Simulation summary

| Crystal | Symmetry | Theory | Remark | Result |
|---|---|---|---|---|
| K2CaPbBr6 | R3 | LC-ωPBE+SOC | without LO-TO splitting | highest Γ-point phonon frequency 181 1/cm |
| Sn2Se3 | P-3m1 | DFT (LDA) | - | bulk elastic modulus 48 GPa |